DFT results

## Cu(110) deposited on AlGaN2(100) [wurtzite (11-20)], coincidence cell 3
r²SCAN+rVV10 with HSE06 band edges results
remark: this method failed a lab check: a barrier's change between two metals on one substrate
electron barrier: 2.06 eV
hole barrier: 2.33 eV

## HoRh(110) deposited on CdF2(110), coincidence cell 2
r²SCAN+rVV10 with HSE06 band edges results
remark: this method failed a lab check: a barrier's change between two metals on one substrate; 4f levels left out
electron barrier: -0.0675 eV
hole barrier: 5.29 eV

## C2/m Ni3Sn4(001) on Fm-3m NaCl(100)
r²SCAN+rVV10 with HSE06 band edges results
remark: this method failed a lab check: a barrier's change between two metals on one substrate
electron barrier: 2.63 eV
hole barrier: 4.06 eV

## Au(111) deposited on cubic CuI(111)A, coincidence cell 3
r²SCAN+rVV10 with HSE06 band edges results
remark: this method failed a lab check: a barrier's change between two metals on one substrate
electron barrier: 1.85 eV
hole barrier: 0.703 eV

## PtGe2 on GaSb(001)
r²SCAN with HSE06 band edges results
remark: this method failed a lab check: a barrier's change between two contacts on one III–V crystal; this method failed a lab check: a barrier's change between two nitrides or other such compounds on Si or Ge
electron barrier: 0.399 eV
hole barrier: 0.139 eV

## P-6m2 MoP(10-11) on P-421m BaTe3(100)
r²SCAN+rVV10 with HSE06 band edges results
remark: this method failed a lab check: a barrier's change between two metals on one substrate
electron barrier: 0.518 eV
hole barrier: 0.864 eV

## V(110)/Sr-terminated SrZrO3(101) stack
r²SCAN+rVV10 with HSE06 band edges results
electron barrier: 0.779 eV

## Ti2O(01-11) deposited on SrTiO3(110)
r²SCAN+rVV10 with HSE06 band edges results
remark: this method failed a lab check: a barrier's change between two metals on one substrate
electron barrier: 0.0321 eV
hole barrier: 3.30 eV

## TiSi2(021) [Cmcm] deposited on SiGe(110)
r²SCAN+rVV10 with HSE06 band edges results
remark: this method failed a lab check: a barrier's change between two metals on one substrate
electron barrier: 0.606 eV
hole barrier: 0.402 eV

## amorphous SiTiO4/4H-SiC stack
r²SCAN with hybrid band edges results
remark: a learned potential made the glass; this method failed a lab check: barrier for electrons
electron barrier: 0.787 eV

## ScB2(11-20) deposited on 4H SiC(11-20)
r²SCAN+rVV10 with HSE06 band edges results
remark: this method failed a lab check: a barrier's change between two metals on one substrate
electron barrier: 1.28 eV
hole barrier: 1.86 eV

## Au on In2AsP(001)
r²SCAN with HSE06 band edges results
remark: this method failed a lab check: a barrier's change between two contacts on one III–V crystal; this method failed a lab check: a barrier's change between two nitrides or other such compounds on Si or Ge
electron barrier: 0.0708 eV
hole barrier: 0.680 eV